r2SCAN+rVV10 gives a film of rutile ruthenium dioxide (110) on monoclinic aluminum niobate (110) a shortest nearest-neighbour distance across the interface of 1.96 Å and an interface dipole Δ of -0.53 eV.